Computed values

Compound	Space group	System	Theory	Remark	Result
amorphous In-Ga-Zn oxide (In:Ga:Zn = 1:2:1)	-	O atom (bonded to 2 Ga and 1 Zn; 3.91 Å from the defect) at an O vacancy (charge +2; the missing O was bonded to 2 In, 1 Ga and 1 Zn; nearest metals In at 2.3 Å, In at 2.5 Å, Ga at 2.5 Å, Zn at 2.5 Å and In at 3.3 Å)	LAK on r2SCAN geometries	such values missed their lab check; a learned potential made the glass	C_Q(¹⁷O) 4.51 MHz
adsorbate-free Mo(110)	-	reacted AlMeCl2 (split into CH3Al (on Mo) and 2 × Cl (on Mo)), coverage 0.89 × 10¹⁴ cm⁻²	r2SCAN on r2SCAN+rVV10 geometries	other products may be lower	WF after adsorption 4.46 eV
4H-SiC	-	fluorine atom occupying a carbon lattice site adjacent to a phosphorus atom occupying a carbon lattice site, 4H polytype, charge +1, spin 1/2, on the quasi-cubic site of C and the quasi-cubic site of C, about C1 symmetry, nucleus: P with 4 Si at 2.16 to 2.24 Å, part of the defect, 3.54 Å from the atom with the most spin	HSE06	the isotropic part lacks core polarization	isotropic ³¹P hyperfine coupling constant 53.8 MHz; axial hyperfine parameter b of phosphorus-31 (with A∥ = a + 2b) 6.31 MHz
RuCp2 adsorbed on AlN(10-10), with one NH2 on each top Al and one H on each top N	-	coverage 1.08 per nm², intact	RPBE-D3//r2SCAN+rVV10	not checked against measurements	adsorption energy (negative if bound) -0.60 eV
bare anatase TiO2(101)	-	ordered monolayer of the carboxylic acid C7HF5O2 (R-COOH → RCOO* + H*, R = pentafluorophenyl, H* on a surface anion), 2.07 molecules per nm², 2 per cell	BEEF-vdW on rev-vdW-DF2 geometries	not checked against measurements	monolayer formation energy per molecule from the uncoated substrate and the vapor (negative values favorable) -1.21 eV
amorphous GaZnO_x (Ga/Zn = 1/2)	-	O atom (neighbours Ga at 1.81 Å (which has 4 O), Zn at 1.94 Å (4 O), Zn at 2.02 Å (4 O), Zn at 2.21 Å (4 O)), quenched structure 4, no defects, broadening of 1 eV, energy axis shifted so the ZnO peak matches experiment	r2SCAN with a full core hole	not checked against measurements; a learned potential made the glass	σ_peak (O K-edge absorption, 1st of 3 peaks) 1.05 Mb; O K-edge absorption cross section at the 2nd of 3 peaks 0.97 Mb; O K-edge absorption cross section at the 3rd of 3 peaks 0.65 Mb
bare m-HfO₂(-111) surface	-	one impact of a neutral 25 eV N atom, θ = 0° from the surface normal, impact parameter b = 0.80 Å (O, depth 1.2 Å) and 1.59 Å (Hf, depth 1.2 Å), T_slab = 0 K, depth = 0 at the topmost host atom, negative above	r2SCAN molecular dynamics	one trajectory, not a mean	distance from the impinging particle to its closest neighbor after 0.5 fs of simulation time 3.48 Å; distance from the impinging particle to its closest neighbor after 3.9 fs of simulation time 3.03 Å; distance from the impinging particle to its closest neighbor after 7.3 fs of simulation time 2.64 Å; distance from the impinging particle to its closest neighbor after 10.7 fs of simulation time 2.05 Å; distance from the impinging particle to its closest neighbor after 14.1 fs of simulation time 1.51 Å; distance from the impinging particle to its closest neighbor after 18.1 fs of simulation time 1.04 Å
monoclinic ZrO2	P21/c	Ge on Zr's site next to Ta on Zr's site, charge 0, spin 1/2, about C1 symmetry, nucleus: Zr with 7 O at 2.05 to 2.28 Å, 3.65 Å from the atom with the most spin	HSE06	not checked against measurements; this charge is never the stable one	⁹¹Zr quadrupole coupling constant C_Q -20.4 MHz; quadrupole asymmetry parameter 0.76